{"formula": "InAg3F8", "sg": "P1", "xc": "r²SCAN", "bandgap pressure coefficient α_P [meV/GPa]": -88.9, "computed volumetric deformation potential of the energy gap [eV]": 2.57, "computed volume deformation potential of the minimum direct band gap [eV]": 1.13, "slope of ln(magnetic moment) vs. ln(volume)": 0.85, "hydrostatic bulk modulus [GPa]": 28.9}
{"formula": "Rb2CuCl4·2H2O", "sg": "P42/mnm", "xc": "r²SCAN", "bandgap pressure coefficient α_P [meV/GPa]": -18.9, "computed volumetric deformation potential of the energy gap [eV]": 0.37, "computed volume deformation potential of the minimum direct band gap [eV]": 1.83, "slope of ln(magnetic moment) vs. ln(volume)": 0.03, "hydrostatic bulk modulus [GPa]": 19.5}